DFT results

antifluorite lithium telluride (Fm-3m) / DFT-PBEsol / static dielectric constant 8.3
cubic ZrO2 (Fm-3m) / DFT-PBE / static dielectric constant 48.3 [experimental value: static permittivity 29.3 (cubic)]
HfNCl (R-3m), +0.5% biaxial strain in the (0001) plane / PBE+D3(BJ) / static dielectric constant 10.9
ordered Cd0.5Zn0.5S (P6_3mc), (10-10)-plane biaxial strain: -1% / DFT-PBEsol (remark: doubtful) / static dielectric constant 9.4